First-principles data

Calculations on SnLi2F6 (space group Fddd, no. 70) with r²SCAN yield a density of 3.75 g/cm³ and a cohesive energy of 4.25 eV/atom.